rVV10 gives C22H24Se4 (P-1) (remark: doubtful: the cell isn't fully relaxed) a lowest zone-centre optic mode frequency (negative when imaginary) of -27.31 1/cm.